Simulation summary

Crystal, Space group, Case, Method, Result
trigonal ditungsten carbide, "P-31m, #162", "O(i) diffusion, at the highest-energy saddle point for 3D diffusion, O coordinated by 4 W and 3 C", r2SCAN, lower vibrational energy ħω of O perpendicular to the migration path (host atoms fixed) 85 meV; upper local-mode energy ħω_⊥ of oxygen transverse to the path (frozen host) 91 meV
cubic titanium carbide, "Fm-3m, #225", "V_Ti–O complex, O environment: 5 Ti + 2 C, off-lattice host C", r2SCAN, lowest of the three local vibrational mode energies of O (host atoms fixed) 51 meV; energy quantum of the second-highest of the three localised oxygen vibrations with the host held fixed 51 meV; highest O vibrational frequency ħω in the rigid-lattice approximation 61 meV